optB86b-vdW predicts that a bilayer of WSSe (S-W-Se from the bottom) on WSSe (Se-W-S from the bottom) in AbA BcB stacking (under a vertical pressure of 8 GPa, sites lettered from the bottom, anions in capitals) (remark: not checked against measurements) has an electrostatic potential step (vacuum above minus below) of -160.6 mV, an interlayer shear mode of rigid layers of 30.8 cm-1, an interlayer breathing mode of rigid layers of 55.1 cm-1, a splitting of the top two valence bands at K of 180 meV and a mean electrostatic potential at the upper layer's atoms minus the lower's of -159.6 mV. optB86b-vdW predicts that an antiparallel bilayer of Sb2Te3 in AbCaB CbAcB stacking (stacking order: bottom → top, anions: uppercase) (remark: not checked against measurements) has an electrostatic potential step (vacuum above minus below) of 56.0 mV, an interlayer shear mode of rigid layers of 13.4 cm-1, an interlayer breathing mode of rigid layers of 21.6 cm-1 and a mean electrostatic potential at the upper layer's atoms minus the lower's of 53.8 mV. HSE06-D3(BJ) on r²SCAN+rVV10 geometries gives a bilayer of HfSSe (Se-Hf-S from the bottom) on GaSe midway between AbbA BaC and AbbA CbA stacking (sites lettered from the bottom, anions in capitals, strained to a common lattice) (remark: not checked against measurements) an electrostatic potential step (vacuum above minus below) of 39.4 mV. rev-vdW-DF2 gives a PtS2-supported PtSSe layer (S-Pt-Se upward) in AbC CaB registry (stacking listed bottom to top, anions in uppercase, layers strained to a common in-plane lattice constant) (remark: not checked against measurements) an electrostatic potential step (vacuum above minus below) of 698.7 mV. rev-vdW-DF2 gives a bilayer of GaSe-type GaInTe2 (Te-Ga-In-Te from the bottom) in AbbA CbbC stacking (stacking order: bottom → top, anions: uppercase) (remark: not checked against measurements) an electrostatic potential step (vacuum above minus below) of -189.8 mV, an interlayer shear mode of rigid layers of 13.8 cm-1 and an interlayer breathing mode of rigid layers of 19.8 cm-1. HSE06-D3(BJ) on r²SCAN+rVV10 geometries predicts that a bilayer of GaSe-type GaInS2 (S-Ga-In-S from the bottom) on GaSe midway between AbbA BaaB and AbbA CbbC stacking (stacking listed bottom to top, anions in uppercase, layers strained to a common in-plane lattice constant) (remark: not checked against measurements) has an electrostatic potential step (vacuum above minus below) of -399.5 mV. rev-vdW-DF2 gives a bilayer of α-In2Se3-type In2Te3 (fourfold side down) in AbBcA CbBaC stacking (sites lettered from the bottom, anions in capitals) (remark: not checked against measurements; rough, as the gap is nearly or fully closed; a layer's own planes slip at some shifts, so it may keep its form only by symmetry) an electrostatic potential step (vacuum above minus below) of -1393.0 mV, an interlayer shear mode of rigid layers of 12.0 cm-1 and an interlayer breathing mode of rigid layers of 18.7 cm-1. rev-vdW-DF2 predicts that a parallel bilayer of H-WTe2 on PtS2 in AbC AbA stacking (sites lettered from the bottom, anions in capitals, strained to a common lattice) (remark: not checked against measurements) has an electrostatic potential step (vacuum above minus below) of 438.1 mV, an interlayer shear mode of rigid layers of 16.2 cm-1 and an interlayer breathing mode of rigid layers of 23.2 cm-1. rev-vdW-DF2 predicts that a ZrS2-supported HfSSe layer (Se-Hf-S upward) in AbC CaB registry (stacking listed bottom to top, anions in uppercase, layers strained to a common in-plane lattice constant) (remark: not checked against measurements) has an electrostatic potential step (vacuum above minus below) of 92.9 mV. HSE06-D3(BJ) on r²SCAN+rVV10 geometries gives monolayer AlSe (GaSe type) on monolayer ZrS2, antiparallel-stacked, AbC BaaB (stacking listed bottom to top, anions in uppercase, layers strained to a common in-plane lattice constant) (remark: not checked against measurements) an electrostatic potential step (vacuum above minus below) of 4.7 mV.